{"formula": "Zr35Po", "sg": "P-6m2", "xc": "r2SCAN meta-GGA", "crystal density [g/cc]": 6.67, "E_hull (compound itself excluded from the hull) [meV atom⁻¹]": 43, "cohesive energy per atom [eV per atom]": 5.59, "DOS at E_F [per eV per atom]": 0.86}
{"formula": "Y12Ta2WTcO28", "sg": "P2", "xc": "r2SCAN meta-GGA", "crystal density [g/cc]": 6.17, "E_hull (compound itself excluded from the hull) [meV atom⁻¹]": 13, "cohesive energy per atom [eV per atom]": 7.15}
{"formula": "CaMg3AlO4N", "sg": "R3m", "xc": "r2SCAN meta-GGA", "crystal density [g/cc]": 3.63, "E_hull (compound itself excluded from the hull) [meV atom⁻¹]": 152, "cohesive energy per atom [eV per atom]": 5.30}
{"formula": "RaCN2", "sg": "I4/mcm", "xc": "r2SCAN+rVV10", "crystal density [g/cc]": 6.37, "cohesive energy per atom [eV per atom]": 5.66}
{"formula": "Li2SrBi3TcO13", "sg": "P-3", "xc": "vdW-DF-cx", "crystal density [g/cc]": 5.73, "E_hull (compound itself excluded from the hull) [meV atom⁻¹]": 44}
{"formula": "HgSb2O6", "sg": "P-31m", "xc": "r2SCAN meta-GGA", "crystal density [g/cc]": 7.50, "E_hull (compound itself excluded from the hull) [meV atom⁻¹]": -11, "cohesive energy per atom [eV per atom]": 3.79}
{"formula": "Ba2ZnSi3", "sg": "P6/mmm", "xc": "r2SCAN+rVV10", "crystal density [g/cc]": 4.60, "E_hull (compound itself excluded from the hull) [meV atom⁻¹]": -21, "cohesive energy per atom [eV per atom]": 3.95, "DOS at E_F [per eV per atom]": 0.50}
{"formula": "Zr3Ni6Si2", "sg": "Im-3m", "xc": "r2SCAN meta-GGA", "crystal density [g/cc]": 7.55, "E_hull (compound itself excluded from the hull) [meV atom⁻¹]": 10, "cohesive energy per atom [eV per atom]": 5.64, "DOS at E_F [per eV per atom]": 0.78}
{"formula": "CaTiV2O7", "sg": "Pnma", "xc": "r2SCAN+U", "crystal density [g/cc]": 3.49, "E_hull (compound itself excluded from the hull) [meV atom⁻¹]": 40}
{"formula": "RbSc7Ta2B16O2", "sg": "R-3m", "xc": "r2SCAN+rVV10", "crystal density [g/cc]": 5.55, "E_hull (compound itself excluded from the hull) [meV atom⁻¹]": 75, "cohesive energy per atom [eV per atom]": 6.67, "DOS at E_F [per eV per atom]": 0.26}
{"formula": "LuTi2B6", "sg": "R-3m", "xc": "r2SCAN meta-GGA", "crystal density [g/cc]": 6.62, "cohesive energy per atom [eV per atom]": 6.60, "DOS at E_F [per eV per atom]": 0.207}
{"formula": "Mg2VO5", "sg": "Pnnm", "xc": "r2SCAN+U", "crystal density [g/cc]": 2.79, "E_hull (compound itself excluded from the hull) [meV atom⁻¹]": 117}
{"formula": "FeB-type TiSi", "sg": "Pnma", "experiment": "density = 4.34 g/cm³ (FeB type)", "xc": "r2SCAN meta-GGA", "crystal density [g/cc]": 4.28, "E_hull (compound itself excluded from the hull) [meV atom⁻¹]": -45, "cohesive energy per atom [eV per atom]": 5.47, "DOS at E_F [per eV per atom]": 0.24}
{"formula": "Al2S3 (aluminium sulphide)", "sg": "R3m", "experiment": "Al2S3 (wurtzite): density = 2550 kg/m³", "xc": "vdW-DF3-opt2", "crystal density [g/cc]": 2.57, "E_hull (compound itself excluded from the hull) [meV atom⁻¹]": 25}
{"formula": "Li2CdGeSe4", "sg": "Pmn21", "experiment": "Li2CdGeSe4 (orthorhombic): density = 4.357 g/cm³ (calculated from X-ray cell)", "xc": "r2SCAN+rVV10", "crystal density [g/cc]": 4.39, "E_hull (compound itself excluded from the hull) [meV atom⁻¹]": -22, "cohesive energy per atom [eV per atom]": 3.30}
{"formula": "MgBe3Te4", "sg": "I-42m", "xc": "r2SCAN+rVV10", "crystal density [g/cc]": 4.68, "E_hull (compound itself excluded from the hull) [meV atom⁻¹]": 49, "cohesive energy per atom [eV per atom]": 3.49}